1. Sr5N2S2 in C2/m: PET-MAD-S 1.6 (machine-learned potential) E$_{f}$ -1.5 eV atom⁻¹
2. CoGeTa in F$\bar{4}$3m, Ir-for-Co substitution, on 1 of 8 sublattice sites: DFT-PBEsol calculated width of the largest electronic gap close to E$_{F}$ 0.987 eV, calculated gap between the highest occupied and lowest unoccupied levels 0.987 eV
3. TlPtAsO6 in P312, (11-20) surface, 10.2 Å film: r2SCAN-L (remark: doubtful: it includes the strain energy of another functional's geometry) specific surface energy 1.3 J m-2
4. FeNi$_{2}$W in P4/mmm: DFT-PBEsol crystal density 12.99 g/cm^3, average nearest-neighbor distance 2.468 Å, mean nearest-neighbour (NN) distance of iron for a coordination number of 12 2.530 Å, mean nearest-neighbour (NN) distance of nickel for a coordination number of 12 2.530 Å
5. In3ScO6 in R-3: DFT-r2SCAN E$_{f}$ -2.3 eV atom⁻¹
6. AsBaF in Cmcm, (110) surface plane, 8.5 Å slab: DFT-HSE06 calculated electronic band gap 0.0 eV
7. GaGe$_{2}$MgSr in I$\bar{4}$m2, (100) surface plane, 8.6 Å slab: HSE12s mean density of states in a window of roughly ±0.2 eV centred on E$_{F}$ 0.372 states/eV per atom
8. Y2IrPt3Al4 in P-4m2, Sn substituting for Al (site 1 of 3), 1 in 16: r2SCAN+SOC (remark: doubtful: it includes the strain energy of another functional's geometry) ΔE$_{sub}$ 1.0 eV